Calculated properties

ScAu8Ga2 (C2/m), (001) surface, 6.5 Å film
functional: DFT-PBEsol
work function: 4.53 eV

In3Ga2As2Sb3 (R3m), (11-20) surface, 6.6 Å film
functional: DFT-PBEsol
electron affinity: 4.57 eV

Zr$_3$FeAl$_3$Si$_2$ (No. 157), neutral antisite Fe on the Zr sublattice, 27-atom cell, from the pure elements
functional: DFT-PBEsol
formation energy: 2.54 eV

Al2PAs (Pca21), Ge substituting for As, 1 in 8
functional: DFT-r2SCAN
lattice constant a: 6.845 Å
lattice constant b: 6.867 Å
lattice constant c: 6.806 Å
mean distance from the doped site to its 4 nearest neighbours: 2.489 Å
change in volume per atom: -0.096 %

Ga6NSb3As2 (Pm)
functional: MN12-SX
calculated band gap: 0.00 eV

ScZr4Se8 (R-3m)
functional: DFT-r2SCAN
lattice constant a: 7.533 Å
lattice constant c: 19.18 Å

BeCdGeO$_4$ (No. 82), Bi-on-Ge substitution, 1 in 5
functional: optPBE-vdW
net spin moment of the cell: 0.925 μB
largest spin moment on one atom: 0.149 μB

CrPd14Te (P4/mmm), neutral Pd vacancy (site 3 of 5), 32-atom cell, from the pure elements
functional: OFR2
remark: doubtful: it includes the strain energy of another functional's geometry
formation energy: 3.62 eV

Co3NiMn4 (Im-3m)
functional: PET-OMat-S (machine-learned potential)
formation energy: -0.06 eV/atom

BaMg2 (P63/mmc), neutral Mg vacancy (12-fold site), 36-atom cell
functional: DFT-r2SCAN
density of states within about 0.4 eV of the Fermi level: 0.779 states/eV per atom

La$_2$Sn$_2$O$_7$ (No. 227), As-on-O substitution (next to 4 La), 1 in 28
functional: DFT-r2SCAN
lattice constant a: 10.85 Å
mean distance from the doped site to its 4 nearest neighbours: 2.575 Å
change in volume per atom: 3.401 %

(101) WMo$_4$Si$_3$ surface (No. 140), 4.4 Å film
functional: MVS
work function: 4.57 eV